## Pca2₁ ZrO2 with La on 6.25% and Nb on 6.25% of the cation sites, stress-free, one quasi-random Zr28La2Nb2O64 cell, uniform polarization reversal with oxygen crossing the cation planes, through Pbcm
DFT (r2SCAN) results
remark: the same calculation in r2SCAN+rVV10 missed its lab check; real films switch at far lower fields
intrinsic coercive field from the path's steepest slope (forward): 14.0 MV/cm
intrinsic coercive field from the path's steepest slope (backward): 13.4 MV/cm

## polar orthorhombic Hf0.5Zr0.5O2 (space group 29) with a cation-site Ti fraction of 6.25%, (001) film at 0% biaxial strain, one quasi-random Hf15Zr15Ti2O64 cell, uniform polarization reversal through the tetragonal structure
r2SCAN+rVV10 results
remark: this method missed its lab check; real films switch at far lower fields
intrinsic coercive field from the path's steepest slope (forward): 10.8 MV/cm
intrinsic coercive field from the path's steepest slope (backward): 15.5 MV/cm

## Sc-doped wurtzite GaN with Sc on 25% of cation sites, (0001) film at 0% biaxial strain, one quasi-random Ga36Sc12N48 cell, uniform polarization reversal through the layered hexagonal structure
DFT (LDA) results
remark: the same calculation in r2SCAN+rVV10 missed its lab check; real films switch at far lower fields
intrinsic coercive field from the path's steepest slope (forward): 29.5 MV/cm
intrinsic coercive field from the path's steepest slope (backward): 29.7 MV/cm

## Ca-doped polar orthorhombic Hf0.5Zr0.5O2 (Pca2₁) with Ca on 3.12% of cation sites and charge-compensating vacancies on 1.56% of O sites, (111) film at -3% biaxial strain, one quasi-random Zr16Hf15CaO63 cell, uniform polarization reversal with oxygen crossing the cation planes, through Pbcm
r2SCAN+rVV10 results
remark: this method missed its lab check; real films switch at far lower fields
intrinsic coercive field from the path's steepest slope (forward): 15.0 MV/cm
intrinsic coercive field from the path's steepest slope (backward): 16.7 MV/cm

## Pca2₁ ZrO2 with Lu on 3.12% and Nb on 3.12% of the cation sites, stress-free, one quasi-random Zr30LuNbO64 cell, uniform polarization reversal with oxygen crossing the cation planes, through Pbcm
DFT-PBEsol results
remark: the same calculation in r2SCAN+rVV10 missed its lab check; real films switch at far lower fields
intrinsic coercive field from the path's steepest slope (forward): 14.6 MV/cm
intrinsic coercive field from the path's steepest slope (backward): 14.8 MV/cm

## Sc-doped wurtzite AlN with Sc on 25% of cation sites, (0001) film at +2% biaxial strain, one quasi-random Al36Sc12N48 cell, uniform polarization reversal through the layered hexagonal structure
DFT (LDA) results
remark: the same calculation in r2SCAN+rVV10 missed its lab check; real films switch at far lower fields
intrinsic coercive field from the path's steepest slope (forward): 14.1 MV/cm
intrinsic coercive field from the path's steepest slope (backward): 13.7 MV/cm

## Ba-doped polar orthorhombic HfO2 (Pca2₁) with Ba on 3.12% of cation sites and charge-compensating vacancies on 1.56% of O sites, (111) film at +2% biaxial strain, one quasi-random Hf31BaO63 cell, uniform polarization reversal through the tetragonal structure
DFT-PBEsol results
remark: the same calculation in r2SCAN+rVV10 missed its lab check; the tetragonal structure is no minimum here, so the path may pass by others; real films switch at far lower fields
intrinsic coercive field from the path's steepest slope (forward): 14.2 MV/cm
intrinsic coercive field from the path's steepest slope (backward): 7.0 MV/cm

## polar orthorhombic (Pca21) ZrO2 with Ba on 3.12% of the cation sites and compensating vacancies on 1.56% of the O sites, stress-free, one quasi-random Zr31BaO63 cell, uniform polarization reversal with the polar and spacer layers swapping roles
r2SCAN+rVV10 results
remark: this method missed its lab check; real films switch at far lower fields
intrinsic coercive field from the path's steepest slope (forward): 9.4 MV/cm
intrinsic coercive field from the path's steepest slope (backward): 7.4 MV/cm

## germanium-doped wurtzite Al0.75Sc0.25N (6.25% of the cation sites) with 2.08% compensating cation vacancies, stress-free, one quasi-random Al32Sc12Ge3N48 cell, uniform polarization reversal through the layered hexagonal structure
DFT (r2SCAN) results
remark: the same calculation in r2SCAN+rVV10 missed its lab check; real films switch at far lower fields
intrinsic coercive field from the path's steepest slope (forward): 20.4 MV/cm
intrinsic coercive field from the path's steepest slope (backward): 20.5 MV/cm

## polar orthorhombic (Pca21) ZrO2 with Ce on 25% of the cation sites, stress-free, one quasi-random Zr24Ce8O64 cell, uniform polarization reversal through the tetragonal structure
r2SCAN+rVV10 results
remark: this method missed its lab check; the polar phase is strongly distorted; the path passes a structure below both polar states; real films switch at far lower fields
intrinsic coercive field from the path's steepest slope (forward): 4.4 MV/cm
intrinsic coercive field from the path's steepest slope (backward): 5.4 MV/cm

## polar orthorhombic Hf0.5Zr0.5O2 (space group 29) with a cation-site Ge fraction of 6.25%, (001) film at -1% biaxial strain, one quasi-random Hf15Zr15Ge2O64 cell, uniform polarization reversal with oxygen crossing the cation planes, through Pbcm
r2SCAN+rVV10 results
remark: this method missed its lab check; real films switch at far lower fields
intrinsic coercive field from the path's steepest slope (forward): 16.8 MV/cm
intrinsic coercive field from the path's steepest slope (backward): 17.2 MV/cm

## Nd-doped polar orthorhombic ZrO2 (Pca2₁) with Nd on 6.25% of cation sites and charge-compensating vacancies on 1.56% of O sites, stress-free, one quasi-random Zr30Nd2O63 cell, uniform polarization reversal with oxygen crossing the cation planes, through Pbcm
DFT (LDA) results
remark: the same calculation in r2SCAN+rVV10 missed its lab check; real films switch at far lower fields
intrinsic coercive field from the path's steepest slope (forward): 15.4 MV/cm
intrinsic coercive field from the path's steepest slope (backward): 14.6 MV/cm

## polar orthorhombic (Pca21) ZrO2 with Ti on 12.5% of the cation sites, stress-free, one quasi-random Zr28Ti4O64 cell, uniform polarization reversal with the polar and spacer layers swapping roles
r2SCAN+rVV10 results
remark: this method missed its lab check; another path to the same state is lower; real films switch at far lower fields
intrinsic coercive field from the path's steepest slope (forward): 9.1 MV/cm
intrinsic coercive field from the path's steepest slope (backward): 10.8 MV/cm

## wurtzite GaN with Sc on 20.8% of the cation sites, stress-free, one quasi-random Ga38Sc10N48 cell, uniform polarization reversal through the layered hexagonal structure
DFT (LDA) results
remark: the same calculation in r2SCAN+rVV10 missed its lab check; real films switch at far lower fields
intrinsic coercive field from the path's steepest slope (forward): 27.7 MV/cm
intrinsic coercive field from the path's steepest slope (backward): 27.8 MV/cm

## polar orthorhombic (Pca21) HfO2 with In on 6.25% of the cation sites and Nb on 6.25% of the cation sites, stress-free, one quasi-random Hf28In2Nb2O64 cell, uniform polarization reversal through the tetragonal structure
r2SCAN+rVV10 results
remark: this method missed its lab check; the tetragonal structure is distorted; real films switch at far lower fields
intrinsic coercive field from the path's steepest slope (forward): 18.0 MV/cm
intrinsic coercive field from the path's steepest slope (backward): 18.6 MV/cm

## Mg-doped polar orthorhombic HfO2 (Pca2₁) with Mg on 3.12% of cation sites and charge-compensating vacancies on 1.56% of O sites, (111) film at +1% biaxial strain, one quasi-random Hf31MgO63 cell, uniform polarization reversal through the tetragonal structure
r2SCAN+rVV10 results
remark: this method missed its lab check; the tetragonal structure is distorted; real films switch at far lower fields
intrinsic coercive field from the path's steepest slope (forward): 16.4 MV/cm
intrinsic coercive field from the path's steepest slope (backward): 14.0 MV/cm

## polar orthorhombic (space group No. 29) Hf0.5Zr0.5O2 co-substituted with La (3.12% of cation sites) and Ga (3.12% of cation sites) plus compensating O-site vacancies (1.56% of O sites), stress-free, one quasi-random Hf15Zr15LaGaO63 cell, uniform polarization reversal through the tetragonal structure
r2SCAN+rVV10 results
remark: this method missed its lab check; the tetragonal structure is distorted; real films switch at far lower fields
intrinsic coercive field from the path's steepest slope (forward): 18.1 MV/cm
intrinsic coercive field from the path's steepest slope (backward): 10.4 MV/cm

## polar orthorhombic (Pca21) ZrO2 with Y on 6.25% of the cation sites, Ce on 3.12% of the cation sites and compensating vacancies on 1.56% of the O sites, stress-free, one quasi-random Zr29Y2CeO63 cell, uniform polarization reversal with the polar and spacer layers swapping roles
DFT (LDA) results
remark: the same calculation in r2SCAN+rVV10 missed its lab check; real films switch at far lower fields
intrinsic coercive field from the path's steepest slope (forward): 8.4 MV/cm
intrinsic coercive field from the path's steepest slope (backward): 6.3 MV/cm

## polar orthorhombic HfO2 (space group 29) with a cation-site Ce fraction of 6.25%, (001) film at -1% biaxial strain, one quasi-random Hf30Ce2O64 cell, uniform polarization reversal with the polar and spacer layers swapping roles
DFT-PBEsol results
remark: the same calculation in r2SCAN+rVV10 missed its lab check; real films switch at far lower fields
intrinsic coercive field from the path's steepest slope (forward): 16.5 MV/cm
intrinsic coercive field from the path's steepest slope (backward): 16.5 MV/cm

## Ga-doped wurtzite Al0.75Sc0.25N with Ga on 16.7% of cation sites, stress-free, one quasi-random Al28Sc12Ga8N48 cell, uniform polarization reversal through the layered hexagonal structure
DFT (r2SCAN) results
remark: the same calculation in r2SCAN+rVV10 missed its lab check; real films switch at far lower fields
intrinsic coercive field from the path's steepest slope (forward): 22.3 MV/cm
intrinsic coercive field from the path's steepest slope (backward): 21.7 MV/cm

## wurtzite AlN with Gd on 16.7% of the cation sites, (0001) film at -2% biaxial strain, one quasi-random Al40Gd8N48 cell, uniform polarization reversal through the layered hexagonal structure
DFT (LDA) results
remark: the same calculation in r2SCAN+rVV10 missed its lab check; real films switch at far lower fields
intrinsic coercive field from the path's steepest slope (forward): 45.0 MV/cm
intrinsic coercive field from the path's steepest slope (backward): 44.1 MV/cm

## polar orthorhombic (Pca21) ZrO2 with Mg on 3.12% of the cation sites and compensating vacancies on 1.56% of the O sites, (111) film at 0% biaxial strain, one quasi-random Zr31MgO63 cell, uniform polarization reversal with oxygen crossing the cation planes, through Pbcm
DFT-PBEsol results
remark: the same calculation in r2SCAN+rVV10 missed its lab check; real films switch at far lower fields
intrinsic coercive field from the path's steepest slope (forward): 14.7 MV/cm
intrinsic coercive field from the path's steepest slope (backward): 14.1 MV/cm

## polar Pca2₁ orthorhombic HfO2, (101) film at +2% biaxial strain, uniform polarization reversal through the tetragonal structure
DFT (r2SCAN) results
remark: the same calculation in r2SCAN+rVV10 missed its lab check; real films switch at far lower fields
intrinsic coercive field from the path's steepest slope (forward): 13.4 MV/cm
intrinsic coercive field from the path's steepest slope (backward): 13.6 MV/cm

## In-doped wurtzite GaN with In on 41.7% of cation sites, stress-free, one quasi-random Ga28In20N48 cell, uniform polarization reversal through the layered hexagonal structure
DFT (LDA) results
remark: the same calculation in r2SCAN+rVV10 missed its lab check; real films switch at far lower fields
intrinsic coercive field from the path's steepest slope (forward): 36.2 MV/cm
intrinsic coercive field from the path's steepest slope (backward): 36.4 MV/cm

## Al-doped polar orthorhombic ZrO2 (Pca2₁) with Al on 6.25% of cation sites and charge-compensating vacancies on 1.56% of O sites, stress-free, one quasi-random Zr30Al2O63 cell, uniform polarization reversal with the polar and spacer layers swapping roles
DFT-PBEsol results
remark: the same calculation in r2SCAN+rVV10 missed its lab check; real films switch at far lower fields
intrinsic coercive field from the path's steepest slope (forward): 4.9 MV/cm
intrinsic coercive field from the path's steepest slope (backward): 2.5 MV/cm

## Pca2₁ HfO2 with Al on 3.12% and Nb on 3.12% of the cation sites, stress-free, one quasi-random Hf30AlNbO64 cell, uniform polarization reversal with oxygen crossing the cation planes, through Pbcm
r2SCAN+rVV10 results
remark: this method missed its lab check; real films switch at far lower fields
intrinsic coercive field from the path's steepest slope (forward): 15.7 MV/cm
intrinsic coercive field from the path's steepest slope (backward): 15.6 MV/cm

## Ba-doped polar orthorhombic ZrO2 (Pca2₁) with Ba on 3.12% of cation sites and charge-compensating vacancies on 1.56% of O sites, (001) film at -2% biaxial strain, one quasi-random Zr31BaO63 cell, uniform polarization reversal with oxygen crossing the cation planes, through Pbcm
DFT (LDA) results
remark: the same calculation in r2SCAN+rVV10 missed its lab check; real films switch at far lower fields
intrinsic coercive field from the path's steepest slope (forward): 20.0 MV/cm
intrinsic coercive field from the path's steepest slope (backward): 17.2 MV/cm

## Pca2₁ HfO2 with 12.5% Al on cation sites and compensating vacancies on 3.12% of O sites, dopants filling adjacent cation planes perpendicular to the b axis in turn, stress-free, Hf28Al4O62 cell, uniform polarization reversal with the polar and spacer layers swapping roles
DFT-PBEsol results
remark: the same calculation in r2SCAN+rVV10 missed its lab check; includes an atom's hop to another site; another path to the same state is lower; real films switch at far lower fields
intrinsic coercive field from the path's steepest slope (forward): 12.5 MV/cm
intrinsic coercive field from the path's steepest slope (backward): 11.6 MV/cm

## polar orthorhombic HfO2 (S.G. 29, Pca21), 4.69% O site vacancies, uncompensated, stress-free, Hf32O61 cell, uniform polarization reversal with the polar and spacer layers swapping roles
DFT-PBEsol results
remark: the same calculation in r2SCAN+rVV10 missed its lab check; real films switch at far lower fields
intrinsic coercive field from the path's steepest slope (forward): 18.3 MV/cm
intrinsic coercive field from the path's steepest slope (backward): 12.4 MV/cm

## polar orthorhombic (Pca21) HfO2 with La on 6.25% of the cation sites, Gd on 6.25% of the cation sites and compensating vacancies on 3.12% of the O sites, stress-free, one quasi-random Hf28La2Gd2O62 cell, uniform polarization reversal with the polar and spacer layers swapping roles
DFT (LDA) results
remark: the same calculation in r2SCAN+rVV10 missed its lab check; includes an atom's hop to another site; real films switch at far lower fields
intrinsic coercive field from the path's steepest slope (forward): 11.8 MV/cm
intrinsic coercive field from the path's steepest slope (backward): 6.2 MV/cm

## Ga-doped polar orthorhombic Hf0.5Zr0.5O2 (Pca2₁) with Ga on 6.25% of cation sites and charge-compensating vacancies on 1.56% of O sites, (001) film at +2% biaxial strain, one quasi-random Hf15Zr15Ga2O63 cell, uniform polarization reversal with oxygen crossing the cation planes, through Pbcm
DFT (r2SCAN) results
remark: the same calculation in r2SCAN+rVV10 missed its lab check; real films switch at far lower fields
intrinsic coercive field from the path's steepest slope (forward): 18.5 MV/cm
intrinsic coercive field from the path's steepest slope (backward): 16.8 MV/cm

## polar orthorhombic (space group No. 29) ZrO2 with Ge on 3.12% of cation sites and uncompensated V_O on 1.56% of the O sublattice, stress-free, one quasi-random Zr31GeO63 cell, uniform polarization reversal with oxygen crossing the cation planes, through Pbcm
DFT (r2SCAN) results
remark: the same calculation in r2SCAN+rVV10 missed its lab check; real films switch at far lower fields
intrinsic coercive field from the path's steepest slope (forward): 13.7 MV/cm
intrinsic coercive field from the path's steepest slope (backward): 13.7 MV/cm